[r2SCAN] non-crystalline InGaZnO₄ formed by cooling at 270 kelvin per picosecond, In atom (bonded to 6 O; 3.68 Å from the defect) at an O vacancy holding one H (charge -1; as H on metal; the missing O was bonded to 1 In, 1 Ga and 2 Zn; nearest metals Zn at 1.7 Å, Zn at 1.8 Å, Ga at 1.8 Å, In at 2.6 Å and Zn at 3.3 Å) (remark: such values missed their lab check, which had only other elements; a learned potential made the glass; it may ionize in a larger cell; metals trap two of the electrons, and in HSE06 such forms are almost never as stable as charge +1): quadrupole coupling constant C_Q of ¹¹⁵In = -124 MHz, EFG asymmetry parameter η = 0.71